| compound | symmetry | case | method | average volume per atom [Å3/atom] |
|---|---|---|---|---|
| Hf₃S₂Se₂Te₂ | P3m1 | biaxially strained by -2.25% in the (0001) plane | r2SCAN+D3(BJ) | 25 |